formula	symmetry	case	method	remark	result	observed
Cd2PAt	I-42d, no. 122	-	r2SCAN meta-GGA	-	formation energy per atom -0.4 eV atom⁻¹	-
B2 TiRu	Pm-3m	-1.5% uniaxial strain along [111]	HSE06 hybrid DFT	-	calculated band gap 0.0 eV	unstrained TiRu (B2, Pm-3m): band gap = 0 eV (a metal, no gap)
CoYSi	P4/nmm, no. 129	-	SevenNet-l3i5 (machine-learned potential)	-	formation energy per atom -0.8 eV atom⁻¹	-
SrLiNaBr4	Cm, no. 8	under 1 GPa	DFT (PBEsol)	without LO-TO splitting	highest optical phonon frequency at Γ 269 cm-1	-